Simulation summary

| crystal | symmetry | method | magnetic moment per atom [μB/atom] |
|---|---|---|---|
| Y2Mn3Si5 | P4/mnc | DFT (r2SCAN) | 0.17 |
| iron nickel indium carbide FeNi2InC | P4/mmm, no. 123 | DFT (r2SCAN) | 0.00 |
| CrTeS | P3m1, no. 156 | r2SCAN+rVV10 | 0.85 |
| AgCuSbS4 | Imma, no. 74 | DFT (r2SCAN) | 0.00 |
| potassium magnesium manganese fluoride K2MgMnF6 | Fm-3m, no. 225 | r2SCAN+U | 0.00 |
| copper rhodium fluoride Cu2RhF6 | Pnnm, no. 58 | r2SCAN+U | 0.11 |
| Mn3RhPt12 intermetallic | P4/mmm, no. 123 | DFT (r2SCAN) | 0.12 |
| SrY5 intermetallic | Amm2, no. 38 | DFT (r2SCAN) | 0.69 |
| nickel rhodium tantalum oxide NiRhTaO6 | P42nm, no. 102 | r2SCAN+U | 0.00 |
| titanium oxide TiO | P1, no. 1 | r2SCAN+U | 0.14 |
| PbCuF4 | I4/mcm | DFT (r2SCAN) | 0.00 |
| lithium ruthenium chloride LiRuCl6 | C2/m, no. 12 | r2SCAN+rVV10 | 0.00 |
| CsNpSeF2 | Cmcm, no. 63 | r2SCAN+rVV10 | 0.80 |
| YbBPO5 | P3221 | DFT (r2SCAN) | 0.00 |
| Y12Co6In | Im-3 | DFT (r2SCAN) | 0.06 |
| TlAgMnCl4 | P21/m | r2SCAN+U+rVV10 | 0.00 |
| VCrRu intermetallic | Amm2, no. 38 | DFT (r2SCAN) | 0.35 |
| Mo6PCl17 | Imm2, no. 44 | r2SCAN+U+rVV10 | 0.00 |
| Cs2UTeI5 | I4mm | r2SCAN+U | 0.00 |
| cobalt tantalum selenide Co3Ta4Se12 | P-1, no. 2 | r2SCAN+rVV10 | 0.05 |
| C22H32CuF2N4O6 | P-1, no. 2 | r2SCAN+rVV10 | 0.01 |
| V2Pd intermetallic | P4/nmm, no. 129 | DFT (r2SCAN) | 0.00 |
| In3PuS6 | P21/m | DFT (r2SCAN) | 0.50 |
| CsSrMn2Cl8 | P-3 | r2SCAN+U+rVV10 | 0.75 |
| sodium americium chloride Na2AmCl6 | P42/mnm, no. 136 | r2SCAN+rVV10 | 0.00 |
| TlMnZrS3 | Cmcm | DFT (r2SCAN) | 0.00 |
| W2MnRh9 | P4/mmm | DFT (r2SCAN) | 0.32 |
| Sr7CaMn2Fe6O24 | Amm2, no. 38 | r2SCAN+U | 0.75 |
| silver chromium zirconium selenide AgCrZrSe4 | Imma, no. 74 | DFT (r2SCAN) | 0.00 |
| NpSe2Cl2 | C2/m, no. 12 | r2SCAN+rVV10 | 0.00 |
| manganese hafnium selenide MnHf3Se8 | R-3m, no. 166 | r2SCAN+rVV10 | 0.26 |
| K2TlCrI6 | R-3 | r2SCAN+U+rVV10 | 0.00 |